crystal; symmetry; case; method; remark; result
BiNbO₄; P1̄; -1% (010) biaxial strain; PET-OMat-S (machine-learned potential); -; "elastic strain energy 1.494 meV per atom; average in-plane normal stress (+ tensile, − compressive) -1.690 GPa"
BaSr2Ti3O9; P4/mmm; +2% biaxial strain in the (100) plane; LDA+U; -; "elastic strain energy 11.58 meV per atom; average in-plane normal stress (+ tensile, − compressive) 7.389 GPa"
Bi₈O₈Te₃S; P4/mmm; sheared by +1.5% between the [110] and [001] axes; r²SCAN; -; "elastic strain energy 0.116 meV per atom; stress in shear 0.128 GPa"
Tl₃SeO₄F; I4/mcm; +2.4% axial strain in the [001] direction; CHGNet 0.3.0 (machine-learned potential); -; "elastic strain energy 0.656 meV per atom; applied uniaxial stress (σ > 0 for tension) 0.507 GPa"
CdBiAsO5; P-1; +1.5% biaxial strain in the (001) plane; MACE-MPA-0 (machine-learned potential); -; "elastic strain energy 1.890 meV per atom; average in-plane normal stress (+ tensile, − compressive) 1.277 GPa"
alpha-PbO₂; -; -2.4% axial strain in the [100] direction; MACE-MPA-0 (machine-learned potential); -; "elastic strain energy 1.888 meV per atom; applied uniaxial stress (σ > 0 for tension) -1.683 GPa"
Ruddlesden-Popper Sr2SnO4; I4/mmm; -3% uniaxial strain along [110], other dimensions held; PET-OMAD-S (machine-learned potential); -; "elastic strain energy 8.348 meV per atom; applied uniaxial stress (σ > 0 for tension) -6.278 GPa"
Si; Ia3̄; +3% axial strain in the [110] direction; LC-ωPBE; -; "elastic strain energy 10.40 meV per atom; applied uniaxial stress (σ > 0 for tension) 6.193 GPa"
CuIn₂Bi; R3m; +2.4% (0001) biaxial strain; PBEsol; doubtful; elastic strain energy 6.022 meV per atom
Co₂Pt₂NiAl; C2/m; +3% strain along the [001] axis, no transverse cell relaxation; EAM (force field); -; "elastic strain energy 9.356 meV per atom; applied uniaxial stress (σ > 0 for tension) 7.575 GPa"
Ge4SeTe3; Cm; +5.4% shear strain between [010] and [001]; PET-MAD-S 1.6 (machine-learned potential); -; "elastic strain energy 11.54 meV per atom; stress in shear 2.504 GPa"
pyrite-type SiN₂; -; -1.2% (001) biaxial strain; r²SCAN; -; "elastic strain energy 6.151 meV per atom; average in-plane normal stress (+ tensile, − compressive) -11.11 GPa"